r2SCAN meta-GGA gives In$_7$Cu$_2$Sr$_3$ (R$\bar{3}$m, #166) an optical absorption per unit volume of a small spherical particle in water between 400 and 700 nm of 18 μm²/μm³ and an optical absorption per unit volume of a small spherical particle in water between 700 and 1350 nm of 4.2 μm²/μm³.
r2SCAN meta-GGA gives NiFeAs (P4/nmm, #129) an optical absorption per unit volume of a small spherical particle in water between 400 and 700 nm of 15 μm²/μm³ and an optical absorption per unit volume of a small spherical particle in water between 700 and 1350 nm of 6.6 μm²/μm³.